Q: What does r2SCAN meta-GGA give for C$_{5}$H$_{3}$AgBrNO$_{3}$S in C2/c?
A: The r2SCAN gap without the coupling is 2.60 eV.